The (11-20) surface plane of CoPdNi3 (space group R3m, rhombohedral) (7.6 Å thick film) was studied in DFT (LDA), where its work function equals 4.67 eV.
The (10-10) surface plane of LaNi2Ga (space group P63/mmc, hexagonal) (10.8 Å thick film) was studied in DFT-r2SCAN, where its work function equals 3.40 eV.
Within DFT-PBEsol, the (001) surface plane of YNi4P2 (space group P42/mnm, tetragonal) (5.3 Å thick film) is found to have a work function of 4.13 eV.
Within r2SCAN+SOC, the (10-10) surface plane of Zr3Pt2AuAl3 (space group P-62m, hexagonal) (17.7 Å thick film) is found to have a work function of 3.64 eV.
Within DFT-PBEsol, the (110) surface plane of Ru2Co2CuAl5 (space group P4/mmm, tetragonal) (4.2 Å thick film) is found to have a work function of 4.81 eV.
The (101) surface plane of ScTi2Ru3 (space group P4/mmm, tetragonal) (11.7 Å thick film) was studied in DFT-PBEsol, where its work function equals 3.74 eV.
The (110) surface plane of ScZrIrAg (space group F-43m, cubic) (9.3 Å thick film) was studied in DFT-HSE06, where its work function equals 3.87 eV.
The (110) surface plane of Y8FeGa2 (space group C2/m, monoclinic) (14.3 Å thick film) was studied in SG4, where its work function equals 3.07 eV.
Within DFT-PBEsol, the (11-20) surface of Ti6Ta2Mo (space group P-3) (15.7 Å film) is found to have a work function of 3.56 eV.
The (11-20) surface plane of Nb4AgSnC2 (space group P-6m2, hexagonal) (4.8 Å thick film) was studied in DFT (LDA), where its work function equals 4.22 eV.
Within r2SCAN+SOC, the (110) surface plane of Y3Au2Ga (space group P4/mmm, tetragonal) (10.0 Å thick film) is found to have a work function of 3.48 eV.
The (010) surface of VNiGe (space group Pnma) (3.6 Å film) was studied in DFT-r2SCAN, where its work function equals 4.56 eV.
Within DFT-PBEsol, the (11-20) surface plane of Sc2Pd3Sn2 (space group R3m, rhombohedral) (9.1 Å thick film) is found to have a work function of 3.99 eV.
The (11-20) surface plane of InAu2Sb (space group R-3m, rhombohedral) (8.3 Å thick film) was studied in DFT-PBEsol, where its work function equals 4.56 eV.
The (11-20) surface plane of CoNi4Cu3 (space group P3m1, trigonal) (4.9 Å thick film) was studied in SOGGA, where its work function equals 4.49 eV.
Within HSE12s, the (100) surface of TaW4Mo4 (space group I4/mmm) (4.7 Å film) is found to have a work function of 3.77 eV.